formula	space group	case	method	remark	result
SrCa2Al2As4	C2/m	-	HISS	-	effective mass of electrons 0.33 mₑ
FeGa₁₂Ru₃	Amm2	-	PET-OMat-S+D3(BJ) (machine-learned potential)	-	polycrystalline transverse sound velocity 2.966 km/s; Debye temperature from elastic wave velocities 381.1 K
AlIrLiTa	F-43m	at 12 GPa	PBEsol	doubtful	static dielectric constant ε0 31.0
IrNi₂PtSi₂	P4mm	-	SevenNet-l3i5 (machine-learned potential)	-	arithmetic mean of the Voigt and Reuss shear moduli 55.70 GPa; VRH-averaged elastic modulus E 156.1 GPa; elastic constant C11 323.9 GPa; elastic constant C12 233.4 GPa; elastic constant C13 211.2 GPa; elastic constant C33 434.3 GPa
CrF₆Sb	R-3	-	HSE06	doubtful: it relaxed to a cell whose proportions differ from the given one's by over 8%	cell volume per atom 16.4 Å³/atom
SrPt2GaAl	I-4m2	-	LAK	-	E_form -1.00 eV/atom
Ti3Cu2	I4/mmm	-	r2SCAN	-	calculated density 6.101 g/cm³; average distance from each atom to its closest neighbor 2.622 Å; cell length a 3.079 Å; unit-cell parameter c 15.54 Å; mean Ti-site bond distance (CN = 14) 2.908 Å
SbYZn₆	P4/mmm	-	PBEsol	without LO-TO splitting	top zone-centre optical mode 191 cm^-1